First-principles data

We ran r2SCAN+rVV10 on the Pt(111)/w-AlN(0001)/Pt(111) capacitor in short circuit (8 cation planes thick, fcc Pt strained to fit the film, abrupt single-domain model, with 1 N added for each outermost cation at its top interface, polarized toward the top interface) (remark: not checked against measurements) and found that its mean out-of-plane polar shift between the cation and anion sublattices in the bulk is 0.59 angstrom.